{"compound": "Fr2KI3", "space_group": "P-3m1", "system": "P-3m1 order with 33% unlike pairs", "method": "DFT-HSE06", "average volume per atom [Å³ per atom]": 56.7}